DFT results

| Formula | Symmetry | System | Theory | Result | lab value |
|---|---|---|---|---|---|
| Bi2SSeI2 | - | Te_I (site 2 of 2) in a sheet, 1 of 12 replaced | HISS | calculated widest gap near the Fermi level 1.570 eV; net spin moment of the cell 1 μB; largest spin moment on one atom 0.473 μB | - |
| 21R-SiC | R3m | N substituting for C (site 3 of 7), 4.76% N | rSCAN | calculated widest gap near the Fermi level 2.049 eV; calculated gap between filled and empty levels 0.000 eV | undoped SiC (21R, R3m): band gap 2.86 eV (exciton energy gap, at 4.2 or 6 K) |